cubic BaBiO3 [Fm-3m] / PBEsol / mass density 7.919 g/cm^3 / mean nearest-neighbor separation 2.350 angstrom / lattice parameter a 8.713 angstrom / smallest separation between any bismuth atom and another atom 2.164 angstrom; vs experiment: BaBiO3 (orthorhombic): density 7.88 g/cm³